Simulation summary

According to r²SCAN+rVV10, Al(OiPr)3 adsorbed on α-cristobalite SiO2(101) with 4.9 single silanols per nm² (coverage 0.61 per nm², intact) has an energy cost of deforming the surface to its adsorbed geometry of 0.39 eV, a deformation energy of the adsorbate of 0.59 eV, an interaction energy of the deformed adsorbate and surface of -3.12 eV and a nonlocal vdW term of the adsorption energy of -0.57 eV.